Simulation summary

Crystal & Case & Method & Remark & Potential energy relative to the slab at rest and the projectile at infinity [eV] \\
\hline
fluorinated monoclinic HfO2(-111), with 18.3 F per nm² & one impact of a neutral 25 eV He atom, incident along the normal, aimed at a point 0.1 Å from the highest Hf atom, on a line that passes 0.54 Å from F 1.8 Å above the top and 0.10 Å from Hf at the top, slab at 0 K, at the moment of the greatest force on the projectile & PBEsol on r2SCAN geometries & not checked against measurements; one trajectory, not a mean & 13.70 \\
reconstructed β-Si₃N₄(0001) without any termination & one impact of a neutral 25 eV Ar atom, normal incidence, aimed 0.1 Å from the highest atom (N), path passing 0.10 Å from N at the top and 1.47 Å from Si 0.6 Å below the top, slab at 0 K, at peak force on the projectile & r2SCAN & not checked against measurements; one trajectory, not a mean & 9.89 \\
Si(100)-(2×1):Br with one Br per dimer Si atom & one impact of a neutral 25 eV Kr atom, θ = 0°, impact point 0.1 Å from the uppermost Si atom, impact parameter 0.77 Å to an Br at +2.1 Å and 0.10 Å to an Si at 0 Å relative to the top, Ts = 0 K, at the instant of maximum projectile force & RPBE on r2SCAN geometries & not checked against measurements; one trajectory, not a mean & 11.80 \\
amorphous SiO2 with 1.4 free OH per nm² & one impact of a neutral 50 eV Ar atom, incident at 30° from the normal, on a line that passes 1.65 Å from O 0.6 Å below the top and 1.90 Å from Si 1.2 Å below the top, slab at 0 K, at the moment of the greatest force on the projectile & r2SCAN & not checked against measurements; one trajectory, not a mean; a learned potential made the glass & 22.39 \\
Cl-covered GaN(0001), θ = 0.75 per top Ga atom & one impact of a neutral 5 eV H atom, θi = 0°, aimed at a spot 0.1 Å from the highest-lying Ga atom, trajectory line 1.78 Å from Cl lying 1.8 Å above the top and 1.85 Å from Cl lying 1.8 Å above the top, T = 0 K, evaluated at the force maximum on the projectile & r2SCAN & not checked against measurements; one trajectory, not a mean & 4.71 \\